Calculated properties

bare W(110) slab, surface W atom (bonded to 10 W, and to 2 C of the adsorbate; level with the adsorbate-free surface's top heavy atom) beside the adsorbed product of the step W(CO)6 → W(CO)5* + CO*, coverage 0.88 × 10¹⁴ cm⁻²
functional: PBEsol ΔSCF on r2SCAN+rVV10 geometries
remark: its lab check passed, but had no case like this; the product may have lower forms
W 4f7/2 binding energy (referenced to the Fermi level, calibrated to one measured line): 31.06 eV
W 4f7/2 BE shift from the substrate signal: -0.33 eV